Simulation summary

EAM (force field) predicts that the (010) surface plane of CrB-type ZrNi (5.0 Å slab) has a surface formation energy of 2.04 J/m².
rVV10 gives a two-dimensional (2D) nanosheet of WMoO6 [Pm] (1 ML) a heat of formation of -2.13 eV per atom.
GGA-PBEsol predicts that a Nb substitutional on Ti (NbTi) (site 1 of 2) in ZrTi3O8 [C222] (site fraction 1/9) (remark: doubtful: it includes the strain energy of another functional's geometry) has a substitutional energy of 1.54 eV.
PBE+D3 predicts that PbSiN2 [P3m1] has a computed band gap E_g of 0.76 eV.
GGA-PBEsol gives AuCu3Sn4 [P-3m1] an elastic stiffness constant C33 of 176.3 GPa and an elastic stiffness constant C44 of 51.70 GPa.
GGA-PBEsol gives lead metaantimonate (PbSb2O6) [P-31m] a heat of formation of -1.48 eV per atom.
When the (001) surface of Mo (Im-3m) is measured, the work function is 4.5 eV (single crystal, (001) face, thermionic emission). LDA gives the (001) surface plane of body-centered cubic molybdenum (9.5 Å slab) a workfunction of 4.17 eV.
MACE-MPA-0 (machine-learned potential) gives the (001) surface plane of NiFe [C2/m] (4.3 Å slab) a surface formation energy of 2.27 J/m².